Computed values

ZnHfF6 [Fm-3m] by PET-OMat-S (machine-learned potential) → atomic volume 16.7 Å^3/atom
ordered Sn0.25Si0.25Ge0.5 [R3m] by LAK → atomic volume 26.2 Å^3/atom